HfCp2Me2 adsorbed on bare Ru(0001) (intact molecule, surface coverage 0.99 nm^-2) was studied in rev-vdW-DF2 (remark: partly dissociated, with a bond stretched by over 18%), where its shortest bond from adsorbate Hf to surface Ru equals 2.62 angstrom.